r2SCAN+D4 gives C1 Si1 (space group P6_3/mmc) (remark: doubtful: it includes the strain energy of another functional's geometry) an energy relative to the P3m1 phase of 840.3 meV atom⁻¹.